Computed values

At the LAK on r²SCAN geometries level, an In atom (bonded to 4 O; 3.29 Å from the defect) at an O vacancy (charge +2; the missing O was bonded to 3 In and 1 Zn; nearest metals In at 2.2 Å, In at 2.4 Å, In at 2.8 Å, In at 3.3 Å and Zn at 3.5 Å) in low-density amorphous structure of InGaZnO4 at 5.53 grams per cubic centimetre (remark: such values missed their lab check, which had only other elements; a learned potential made the glass; includes a lasting rearrangement of the glass) shows a ¹¹⁵In C_Q of 283 MHz.
At the r²SCAN level, an In atom (with a share of the trapped electrons; neighbours O at 2.14, 2.16, 2.28 and 2.60 Å; nearest metal In at 2.84 Å; 4.36 Å from the defect) at interstitial H (charge -1; as a hydroxyl; nearest metals Ga at 2.4 Å, In at 2.5 Å, In at 2.6 Å, Zn at 2.7 Å and In at 3.0 Å) in amorphous In-Ga-Zn-O (In:Ga:Zn = 2:1:1) (remark: such values missed their lab check, which had only other elements; a learned potential made the glass; it may ionize in a larger cell; metals trap two of the electrons, and in HSE06 such forms are almost never as stable as charge +1) shows a ¹¹⁵In C_Q of -361 MHz and an EFG tensor asymmetry of 0.56.
According to r²SCAN, an In atom (neighbours O at 2.01, 2.07, 2.08 and 2.58 Å; H at 1.89 Å; nearest metal Ga at 3.07 Å; 1.89 Å from the defect) at an O vacancy holding one H (charge +1; as H on metal; the missing O was bonded to 2 In and 2 Zn; nearest metals In at 2.0 Å, Zn at 2.2 Å, In at 2.3 Å, Zn at 2.6 Å and In at 3.4 Å) in amorphous In-Ga-Zn-O (In:Ga:Zn = 4:2:3) (remark: such values missed their lab check, which had only other elements; a learned potential made the glass; the sign means little, as η is near 1) has a ¹¹⁵In C_Q of 154 MHz and an EFG tensor asymmetry of 0.98.